Calculated properties

ordered ZnSe₀.₂₅S₀.₇₅ (P4̄3m) / DFT (r2SCAN) / K0: 75 GPa